DFT results

crystal & case & theory & remark & result \\
\hline
substrate-free (11$\bar{2}$0) slab of 7 cation planes cut from hexagonal La$_2$O$_3$ (space group P-3m1) & Miller indices referred to a 3.9 × 3.9 × 6.1 Å cell, clean surface & HSE06 on r2SCAN+rVV10 geometries & not checked against measurements; the k-mesh can miss a band edge & ionisation potential averaged over the two faces 4.64 eV; depth of the conduction band minimum below the vacuum level, averaged over both faces 0.86 eV; theoretical band gap (counting any surface states) 3.78 eV \\
freestanding Hf$_{0.5}$Zr$_{0.5}$O$_2$ membrane with (011) faces and 8 cation layers, derived from the monoclinic P21/c polymorph & alternating Hf and Zr planes, 3 NH$_3$ adsorbed per 38 Å² cell on each surface & one-shot HSE06 on r2SCAN+rVV10 orbitals and geometries & not checked against measurements; sensitive to the arrangement of H; the k-mesh can miss a band edge & ionisation energy on the higher-vacuum-level side 4.96 eV; ionization energy (IE) on the side with the lower vacuum energy 4.89 eV; χ (face with higher E$_{vac}$) 0.79 eV; electron affinity χ at the face with the lower vacuum level 0.72 eV; theoretical band gap (counting any surface states) 4.17 eV \\
substrate-free cubic CeO$_2$ film (Fm-3m fluorite phase, (100) orientation, 4 cation layers) & nothing adsorbed on either face & one-shot HSE06 on r2SCAN+rVV10 orbitals and geometries & this method missed its lab check; the k-mesh can miss a band edge & ionisation energy from the bulk band edge (mean of both faces) 8.09 eV \\
a free-standing (101) film of 6 cation layers cut from anatase (I41/amd) TiO2 & 2×1 cell, bare, doped with 1 Zn for Ti and 1 O vacancy per 39 Å² cell, dopants in the middle layers & one-shot HSE06 on r2SCAN+rVV10 orbitals and geometries & not checked against measurements; the k-mesh can miss a band edge & ionisation energy on the higher-vacuum-level side 8.43 eV; ionization energy (IE) on the side with the lower vacuum energy 8.34 eV \\